Computed values

DD-RSH-CAM with spin-orbit coupling run on fluorite cadmium(II) fluoride finished: computed E_gap = 8.41 eV [lab value: band gap = 8.0 eV (approximate)]
r2SCANh run on O6Si2Zr (C2/c, #15) finished: computed E_gap = 5.63 eV
HSE06 run on BaCuScSe3 (Cmcm, #63) finished: computed E_gap = 1.46 eV
HSE06 run on In4AsP3 (Amm2) finished: computed E_gap = 1.04 eV